First-principles data

Calculations on a Pt substitutional on Sn (Pt_Sn) in Heusler MnCo2Sn (1/8 substitution) with GGA-PBEsol yield a substitutional energy of 0.84 eV.
With GGA-PBEsol, we obtain for a thin (100)-oriented layer of Nb2Se (around 14 angstroms thick, outermost niobium swapped out for antimony) a DOS near EF (about ±0.2 eV) of 0.449 states/eV per atom.